Calculated properties

cubic aluminum antimonide | HSE06 hybrid DFT | computed minimum vertical gap between the valence and conduction bands 2.24 eV [measured: smallest direct gap = 2.22 eV (300 K, optical)]
ordered CuBTe₀.₅Se₁.₅ (P2₁, monoclinic) | HSE06 hybrid DFT | cell volume per atom 18.2 Å³/atom
BaPt₃Zn₂ (Cmmm, orthorhombic), (131)-oriented surface | r2SCAN+rVV10 | E_vac − E_F 3.55 eV
LiBe₂GaSe₄ (I-4, tetragonal) | r2SCAN+rVV10 | magnetic moment 0.00 μB/atom
thallium selenite (P-3, trigonal) | DD-r2SCANH with spin-orbit coupling | E_g^dir − E_g (DD-r2SCANH) 0.21 eV
Ga2SnSe3 (P3m1) | r2SCAN meta-GGA | rigidity modulus 11 GPa | E 28 GPa
magnesioferrite (magnesium ferrite), temperature: 300 | r2SCAN+U (remark: without scattering by spins) | lattice thermal conductivity along the most conductive direction at 300 K (BTE, r2SCAN+U) 21.61 W m⁻¹ K⁻¹ | average lattice thermal conductivity of the isotopically pure crystal at 300 K (BTE, r2SCAN+U) 21.74 W m⁻¹ K⁻¹ | BTE-calculated LTC along the a axis at 300 K using r2SCAN+U 21.61 W m⁻¹ K⁻¹ | lattice contribution to the thermal conductivity along b at 300 K (Peierls–Boltzmann equation, r2SCAN with a Hubbard U correction) 21.61 W m⁻¹ K⁻¹ | r²SCAN+U Boltzmann transport lattice thermal conductivity κ_lat along [001] at 300 K 21.61 W m⁻¹ K⁻¹
SrCu₂Ge₂ (I4/mmm, tetragonal), (102)-oriented surface | r2SCAN+rVV10 | surface energy γ 1.14 J m⁻²
KCdAs (P63/mmc) | r2SCAN+rVV10 | magnetic moment 0.00 μB/atom
MnCoRuSb (F-43m, cubic) | r2SCAN meta-GGA | largest atomic magnetic moment 3.62 μ_B | saturation magnetisation μ_0M_s 1.02 T | magnitude of the spin polarization at the Fermi level 87 % | energy advantage of parallel spin alignment over the best alternative arrangement 165 meV per magnetic atom
CaLaSiI₃ (P-3m1, trigonal) | r2SCAN meta-GGA | ΔE vs. competing phases 13 meV per atom
YPd₃O₄ (Pm-3n, cubic), (111)-oriented surface | DFT (PBEsol) | surface energy γ 1.22 J m⁻²
Co₂Ni (Cmcm, orthorhombic) | r2SCAN meta-GGA | cell volume per atom 10.6 Å³/atom
MnScGaS₄ (Pnma, orthorhombic), (121)-oriented surface | r2SCAN meta-GGA | ionization potential (IP) 5.82 eV
TaFeAs (F-43m, cubic) | r2SCAN meta-GGA | ρ 11.45 g/cm3 | ΔE vs. competing phases 47 meV per atom | cohesive energy 5.51 eV atom⁻¹
L10 NiPd (P4/mmm, tetragonal) | r2SCAN meta-GGA | formation energy per atom 0.04 eV atom⁻¹
Sr2LuS3 (P-3m1) | r2SCAN meta-GGA | reflectance difference between polarizations at 633 nm 27 points | imaginary part of the interband dielectric function averaged over 800–2500 nm 7.4 | spectrally averaged (700–1350 nm) volume-normalised absorption of a small nanosphere in water 32.5 μm² per μm³ | spectrally averaged (400–700 nm) volume-normalised absorption of a small nanosphere in water 7.8 μm² per μm³
Ac₄OsCI₂ (P-3m1, trigonal), spin-orbit: if heavy | Eliashberg theory (on r2SCAN's linear response, with PBEsol's spin-orbit correction) | ξ_0 (clean limit, r2SCAN + any SOC correction) 808 nm | λ⟨ω²⟩ 120 meV²
Li4Al2Ti5Nb4O25 (Cmc21) | r2SCAN meta-GGA (remark: without LO-TO splitting) | maximum zone-center phonon frequency (no LO-TO splitting) 898 1/cm
Mg₂Be₂TiN₄ (R-3m, rhombohedral) | HSE06 hybrid DFT | Raman scattering efficiency of the strongest peak above 50 cm⁻¹ (HSE06) 512.2 10⁻⁹ per cm and steradian | total Raman scattering efficiency above 50 cm⁻¹ (HSE06, LO modes excluded) 1633.9 10⁻⁹ per cm and steradian | area of the dominant Raman line normalised to that of the whole spectrum, from the HSE06 hybrid functional 31 % | HSE06 maximum zone-center phonon frequency without the non-analytical term correction 921 1/cm
Sc₁₂Ti₅N₁₈ (P-1, triclinic) | r2SCAN meta-GGA | electron mean free path–resistivity product λρ_0 30.7 10⁻¹⁶ Ω m² | resistivity–mean free path product along the most favorable axis 27.1 10⁻¹⁶ Ω m² | product of bulk resistivity and mean free path along the least favourable axis 37.5 10⁻¹⁶ Ω m² | current spin polarisation (positive for majority spin) 0.00 %
Mo₂SiSe₂S₄ (P-3m1, trigonal) | optB86b-vdW | computed band gap 0.00 eV
Be2GeSiP4 (I-4) | r2SCAN+rVV10 | maximum acousto-optical figure of merit n⁶p²/(ρv³) for longitudinal sound waves 4.62 10⁻¹⁵ s³/kg | Brillouin figure (n⁷p²/ρv)_max 227.9 10⁻⁹ m² s/kg | dn_avg/dP 0.18 10⁻³ per GPa | stress-optical constant C_max 14 per TPa
silver carbonate (P2₁/m, monoclinic), temperature: 300 | Boltzmann equation in PET-MAD, on a structure that the potential relaxed and DFT didn't | mean relative phonon linewidth at 300 K (BTE, machine-learning potential) 11.98 %
NbSi (Cmcm, orthorhombic) | r2SCAN meta-GGA | magnetic moment 0.00 μB/atom
MgVSiO₄ (P4₁22, tetragonal) | r2SCAN+U | magnetic moment 0.00 μB/atom
cuprous oxide (Pn-3m, cubic), (221)-oriented surface | r2SCAN meta-GGA | surface energy γ 0.86 J m⁻²
HfSn₃O₈ (Pmmm, orthorhombic), temperature: 300 | r2SCAN meta-GGA | lattice contribution to the c-axis thermal conductivity at 300 K from Boltzmann transport theory at the r2SCAN level 44.30 W m⁻¹ K⁻¹
CrV(BO₃)₂ (R-3, rhombohedral) | r2SCAN+U | largest atomic magnetic moment 2.50 μ_B | saturation magnetisation μ_0M_s 0.66 T | energy advantage of parallel spin alignment over the best alternative arrangement 7 meV per magnetic atom
Ag₆TeO₁₂ (R-3, rhombohedral) | r2SCAN meta-GGA | cell volume per atom 12.3 Å³/atom
half-Heusler TiPdSn (F-43m) | r2SCAN meta-GGA | magnetic moment 0.00 μB/atom
ScZr₃MoTc₇ (Cm, monoclinic) | anisotropic Eliashberg theory in r2SCAN | anisotropic Migdal–Eliashberg critical temperature T_c (r²SCAN, SOC-corrected where applicable) 15.7 K